amorphous form of InGaZnO4, Ga atom (bonded to 4 O; 3.50 Å from the defect) at an O vacancy holding two H (charge +2; as one H on metal and a hydroxyl; the missing O was bonded to 1 Ga and 3 Zn; nearest metals Zn at 1.8 Å, Zn at 1.9 Å, Zn at 2.7 Å, Ga at 3.1 Å and In at 3.4 Å) by DFT (r2SCAN) (remark: such values missed their lab check; a learned potential made the glass) -> ⁷¹Ga QCC (C_Q) -11.4 MHz, EFG tensor asymmetry 0.74